We ran r2SCAN meta-GGA on orthorhombic calcium platinum germanide Ca2Pt4Ge3 [Cmce, orthorhombic] and found that its colour parameter L* is 78, its CIE a* is 1, its yellowness (b*) is 11 and its chroma C* is 11.
When CaAg4Au [F-43m] is calculated with r2SCAN meta-GGA, the colour parameter L* is 86, the CIE a* is 1, the yellowness (b*) is 9 and the chroma C* is 9.